Simulation summary

Within PBEsol ΔSCF on r2SCAN+rVV10 geometries, a surface Ni atom (bonded to 4 Si, and to C and Ni of the adsorbate; 0.3 Å above the adsorbate-free surface's top heavy atom) beside intact adsorbed Ni(CO)4 on bare, unpassivated NiSi(010) (space group No. 62, Pnma setting, b shortest) (coverage 0.89 per nm²) (remark: its lab check passed, but had no case like this; the thin slab distorts; the surface is metastable, as it has a lower form; partly dissociated, with a bond stretched by over 18%; its calibration, in a metal, may not carry over; at best metastable, as a reacted form is lower) is found to have a core-level Ni 2p3/2 binding energy (from the Fermi level, calibrated to one measured line) of 853.72 eV.